First-principles data

[HISS] V₈N(100) surface (P4₂/mnm), 12.9 Å thick (remark: doubtful: it includes the strain energy of another functional's geometry): surface energy σ = 3.14 J/m^2
[TM] L10 CoNi(110) surface, 5.1 Å thick (remark: doubtful: it includes the strain energy of another functional's geometry): surface energy σ = 3.05 J/m^2
[rVV10] NaTaBr₆ (C2/m), isolated sheet, 1L: computed direct band gap = 1.859 eV
[PBEsol] Nb₃As₂P (Imm2), neutral antisite P on the As sublattice (P_{As}) (site 2 of 3), 36-atom supercell: electronic DOS in a window of about ±0.4 eV centered on the Fermi energy = 0.267 states/eV per atom